(110) Ti5Ge surface [Cmmm], terminated by a half layer of Ge over Ti
functional: r2SCAN
outer atoms move out from slab middle (Ge): -0.21 Å

(100) UAsP surface [P4/nmm], terminated by UAsP over UAsP
functional: r2SCAN
outer atoms move out from slab middle (U): -0.20 Å
outer atoms move out from slab middle (P): -0.06 Å
outer atoms move out from slab middle (As): -0.14 Å

(110) L10 TiGa surface [P4/mmm], terminated by TiGa over TiGa
functional: r2SCAN
outer atoms move out from slab middle (Ti): 0.00 Å
outer atoms move out from slab middle (Ga): 0.04 Å

(100) NaCdVO4 surface [Cmcm], terminated by O over NaCdVO2
functional: r2SCAN
outer atoms move out from slab middle (O): -0.09 Å